Computed values

At the DFT (PBEsol) level, a (110) slab of NbPd₂ (~9 Å thick) shows a lattice constant a of 4.724 Å, a lattice parameter b of 8.376 Å, a mean nearest-neighbor separation of 2.663 Å and a thickness between the outermost atoms of 6.980 Å.

At the DFT (PBEsol) level, AuO (I4₁/a) shows a volume per atom of 14.0 Å^3/atom.

At the HSE06 hybrid DFT level, MgAlInTe₄ (Ama2) shows a hole conductivity effective mass (directional harmonic mean) of 0.426 m0 and an energy relative to the composition-weighted average of MgAl₂Te₄ and MgIn₂Te₄ in their Ama2 forms of 6.126 meV/atom.

At the r2SCAN+SOC level, N substituting for S in Sc5Sb3S (P-31m) (1 in 6) (remark: doubtful: it includes the strain energy of another functional's geometry) shows a substitution energy of 0.64 eV.